Simulation summary

Li$_{3}$AgAu$_{2}$At$_{6}$ in No. 157 by PBEsol → bulk modulus 21 GPa
MgCdZnSe2S in C2 by r²SCAN-L (remark: doubtful: it includes the strain energy of another functional's geometry) → energy of mixing from MgCdZnS3 and MgCdZnSe3 in the Imm2 structure 7.639 meV/atom
Cu3Au-type PtNi$_{3}$, +0.5% equibiaxial strain in (001) by WC → magnetic moment 0.60 μB/atom [experiment: unstrained PtNi3 (Cu3Au type (L1_2), ordered, Pm-3m): saturation moment per atom = 0.38 μB (annealed, ordered; extrapolated to 0 K)]
Nb$_{2}$WMo$_{4}$ in No. 160 by PBEsol → bulk modulus 259 GPa
Ag2O3 in Fdd2, +3% uniaxial strain along [001], other dimensions held by HLE17 → computed band gap 0.72 eV
Ba4AsBr2Cl3 in Imm2, No. 44 by PET-OMat-S (machine-learned potential) → volume 39.6 Å³/atom
MnZn$_{2}$CoSe$_{4}$ in No. 111, uniaxial strain ∥ [001]: +1.5% by PBEsol (remark: doubtful) → volume 21.4 Å³/atom
MgZr3O in Pm-3m by MACE-MPA-0 (machine-learned potential) → volume 18.5 Å³/atom